{"compound": "titanium niobium germanide TiNb2Ge6", "space_group": "#21", "system": "neutral germanium vacancy (next to 5 Ge, 4 Nb and 1 Ti), 36-atom cell, from the pure elements", "method": "GGA-PBEsol", "defect formation energy [eV]": 2.28}
{"compound": "intermetallic MgScAu2", "space_group": "#194", "system": "neutral gold vacancy, 32-atom cell, from the pure elements", "method": "HSE", "remark": "doubtful: it includes the strain energy of another functional's geometry", "defect formation energy [eV]": 1.81}